Formula  Case  Method  Remark  Pseudocubic short-axis length [angstrom]  Intermediate edge length of the pseudocubic cell [angstrom]  Long-axis lattice parameter of the pseudocubic cell [angstrom]
HfO2 with the monoclinic P21/c structure and 6.25% cationic substitution by Sn  on a (001) polar-phase template at +2% epitaxial strain, in its own energetically favored orientation, one Hf30Sn2O64 quasirandom configuration  r²SCAN+rVV10  not checked against measurements  5.112  5.116  5.340
t-phase HfO2 (space group P42/nmc) with 6.25 cation% Sn  stress-free, Hf30Sn2O64 SQS supercell, one configuration  PBEsol  not checked against measurements  5.056  5.058  5.199
Al/Nb co-doped orthorhombic Pbcn HfO2 with 3.12% Al and 3.12% Nb on the cation sites  stress-free, Hf30AlNbO64 SQS supercell, one configuration  r²SCAN+rVV10  not checked against measurements  4.883  5.182  5.693
Sc-substituted m-phase Hf0.5Zr0.5O2 (P21/c) with a Sc cation fraction of 18.8% and a compensating O-vacancy fraction of 4.69%  stress-free, Hf13Zr13Sc6O61 SQS supercell, one configuration  HSE06  not checked against measurements  5.148  5.149  5.293
tetragonal (P42/nmc) ZrO2  clamped to the polar phase's (011) plane at -1% biaxial strain, in its own lowest orientation  LDA  not checked against measurements  5.015  5.015  5.161
La-substituted m-phase Hf0.5Zr0.5O2 (P21/c) with a La cation fraction of 6.25% and a compensating O-vacancy fraction of 1.56%  on a (001) polar-phase template at 0% epitaxial strain, in its own energetically favored orientation, one Hf15Zr15La2O63 quasirandom configuration  r²SCAN  not checked against measurements  5.078  5.298  5.310
silicon-doped ZrO2, antipolar orthorhombic phase (Pbca), dopant concentration 6.25% of cation sites  on a (001) polar-phase template at -2% epitaxial strain, in its own energetically favored orientation, one Zr30Si2O64 quasirandom configuration  LDA  not checked against measurements  4.904  5.066  5.132
t-phase Hf0.5Zr0.5O2 (P42/nmc) with 3.12% Pb (cation-site basis) and 1.56% compensating O vacancies (O-site basis)  stress-free, Zr16Hf15PbO63 SQS supercell, one configuration  HSE06  not checked against measurements; the tetragonal cell is distorted, and is tetragonal only on average  5.095  5.096  5.229
titanium-doped HfO2, antipolar orthorhombic phase (Pbca), dopant concentration 6.25% of cation sites  on a (001) polar-phase template at -3% epitaxial strain, in its own energetically favored orientation, one Hf30Ti2O64 quasirandom configuration  LDA  not checked against measurements  4.809  5.015  5.202
(Y, Ta):Hf0.5Zr0.5O2, antipolar orthorhombic Pbca, Y/(all cations) = 6.25%, Ta/(all cations) = 6.25%  stress-free, Hf14Zr14Y2Ta2O64 SQS supercell, one configuration  PBEsol  not checked against measurements  5.017  5.069  5.236
monoclinic HfO2, space group P21/c, with Y on 6.25% and Ta on 6.25% of cation sites  on a (001) polar-phase template at +2% epitaxial strain, in its own energetically favored orientation, one Hf28Y2Ta2O64 quasirandom configuration  LDA  not checked against measurements  5.081  5.089  5.292
antipolar orthorhombic (Pbca) ZrO2 with Ca on 3.12% of the cation sites and compensating vacancies on 1.56% of the O sites  clamped to the polar phase's (111) plane at -3% biaxial strain, in its own lowest orientation, one quasi-random Zr31CaO63 cell  PBEsol  not checked against measurements  4.983  5.047  5.194
t-phase ZrO2 (P42/nmc) with 12.5% Cr (cation-site basis) and 3.12% compensating O vacancies (O-site basis)  stress-free, Zr28Cr4O62 SQS supercell, one configuration  PBEsol  not checked against measurements; the tetragonal cell is distorted, and is tetragonal only on average  5.043  5.086  5.117
monoclinic (P21/c) Hf0.5Zr0.5O2 with Ge on 6.25% of the cation sites and Ti on 6.25% of the cation sites  stress-free, one quasi-random Hf14Zr14Ge2Ti2O64 cell  PBEsol  not checked against measurements  5.077  5.130  5.291
Be-doped orthorhombic Pbcn HfO2 with 3.12% of cation sites doped and charge-compensating O vacancies on 1.56% of O sites  stress-free, Hf31BeO63 SQS supercell, one configuration  r²SCAN  not checked against measurements  4.916  5.214  5.724
(Al, Nb):Hf0.5Zr0.5O2, antipolar orthorhombic Pbca, Al/(all cations) = 12.5%, Nb/(all cations) = 12.5%  stress-free, Hf12Zr12Al4Nb4O64 SQS supercell, one configuration  r²SCAN+rVV10  not checked against measurements  4.946  5.021  5.175
antipolar orthorhombic (Pbca) HfO2 with La on 12.5% of the cation sites and F on 6.25% of the anion sites  stress-free, one quasi-random Hf28La4O60F4 cell  r²SCAN  not checked against measurements  5.106  5.168  5.295
P42/nmc-phase Hf0.25Zr0.75O2 (tetragonal)  stress-free, Zr24Hf8O64 SQS supercell, one configuration  PBEsol  -  5.063  5.063  5.176
t-phase HfO2 (P42/nmc) with 12.5% Fe (cation-site basis) and 3.12% compensating O vacancies (O-site basis)  stress-free, Hf28Fe4O62 SQS supercell, one configuration  r²SCAN  not checked against measurements; the tetragonal cell is distorted, and is tetragonal only on average  5.050  5.086  5.127
tetragonal (P42/nmc) ZrO2 with Sb on 6.25% of the cation sites and compensating vacancies on 1.56% of the O sites  stress-free, one quasi-random Zr30Sb2O63 cell  HSE06  not checked against measurements; the tetragonal cell is distorted, and is tetragonal only on average  5.092  5.107  5.229
t-phase Hf0.5Zr0.5O2 (P42/nmc) with 6.25% Sr (cation-site basis) and 3.12% compensating O vacancies (O-site basis)  on a (111) polar-phase template at +2% epitaxial strain, in its own energetically favored orientation, one Hf15Zr15Sr2O62 quasirandom configuration  LDA  not checked against measurements; the tetragonal cell is distorted, and is tetragonal only on average  5.070  5.129  5.130
monoclinic Hf0.5Zr0.5O2, space group P21/c, with La on 3.12% and Ta on 3.12% of cation sites  stress-free, Hf15Zr15LaTaO64 SQS supercell, one configuration  r²SCAN  not checked against measurements  5.150  5.217  5.321
monoclinic HfO2, space group P21/c, with Al on 6.25% and Nb on 6.25% of cation sites  on a (001) polar-phase template at -2% epitaxial strain, in its own energetically favored orientation, one Hf28Al2Nb2O64 quasirandom configuration  r²SCAN  not checked against measurements  4.891  5.152  5.332
monoclinic ZrO2, space group P21/c, with Ba on 6.25% and Mo on 6.25% of cation sites  stress-free, Zr28Ba2Mo2O64 SQS supercell, one configuration  HSE06  not checked against measurements; the monoclinic phase is strongly distorted  5.178  5.210  5.454